Computed values

We ran r2SCAN meta-GGA on ScZr2Au (Immm) (remark: metallic, and in good metals electrons carry most of the heat) and found that its B/G is 2.35, its longitudinal sound velocity vL is 4.22 km s⁻¹, its shear wave velocity is 2.20 km s⁻¹, its mean sound velocity vm is 2.46 km s⁻¹, its θ_Debye is 266 K and its minimum lattice thermal conductivity κ_min is 0.63 W/m·K.
We ran r2SCAN meta-GGA on tetragonal NbRh (P4/mmm, No. 123) (remark: metallic, and in good metals electrons carry most of the heat) and found that its B/G is 2.94, its longitudinal sound velocity vL is 5.76 km s⁻¹, its shear wave velocity is 2.79 km s⁻¹, its mean sound velocity vm is 3.13 km s⁻¹, its θ_Debye is 373 K and its minimum lattice thermal conductivity κ_min is 1.0 W/m·K.
When Sc5Ni2Bi (I4/mcm) is calculated with r2SCAN meta-GGA (remark: metallic, and in good metals electrons carry most of the heat), the B/G is 3.47, the longitudinal sound velocity vL is 3.74 km s⁻¹, the shear wave velocity is 1.71 km s⁻¹, the mean sound velocity vm is 1.92 km s⁻¹, the θ_Debye is 208 K and the minimum lattice thermal conductivity κ_min is 0.53 W/m·K.
When AgAu6Sn (P-6m2) is calculated with r2SCAN meta-GGA (remark: metallic, and in good metals electrons carry most of the heat), the B/G is 6.90, the longitudinal sound velocity vL is 3.08 km s⁻¹, the shear wave velocity is 1.07 km s⁻¹, the mean sound velocity vm is 1.22 km s⁻¹, the θ_Debye is 138 K and the minimum lattice thermal conductivity κ_min is 0.42 W/m·K.
We ran r2SCAN+rVV10 on tetragonal Hg3CdS4 (I-42m, No. 121) and found that its B/G is 4.52, its longitudinal sound velocity vL is 3.42 km s⁻¹, its shear wave velocity is 1.41 km s⁻¹, its mean sound velocity vm is 1.60 km s⁻¹, its θ_Debye is 162 K and its minimum lattice thermal conductivity κ_min is 0.40 W/m·K.
When monoclinic Mg2AgZnGa (P2_1/m, No. 11) is calculated with r2SCAN meta-GGA (remark: metallic, and in good metals electrons carry most of the heat), the B/G is 2.63, the longitudinal sound velocity vL is 4.26 km s⁻¹, the shear wave velocity is 2.14 km s⁻¹, the mean sound velocity vm is 2.40 km s⁻¹, the θ_Debye is 272 K and the minimum lattice thermal conductivity κ_min is 0.69 W/m·K.
When monoclinic NiCo2SiO4 (Cm, No. 8) is calculated with r2SCAN+U, the B/G is 3.82, the longitudinal sound velocity vL is 5.91 km s⁻¹, the shear wave velocity is 2.60 km s⁻¹, the mean sound velocity vm is 2.94 km s⁻¹, the θ_Debye is 390 K and the minimum lattice thermal conductivity κ_min is 1.2 W/m·K.
We ran r2SCAN meta-GGA on elpasolite Rb2KInF6 and found that its B/G is 2.74, its longitudinal sound velocity vL is 3.86 km s⁻¹, its shear wave velocity is 1.91 km s⁻¹, its mean sound velocity vm is 2.15 km s⁻¹, its θ_Debye is 239 K and its minimum lattice thermal conductivity κ_min is 0.60 W/m·K.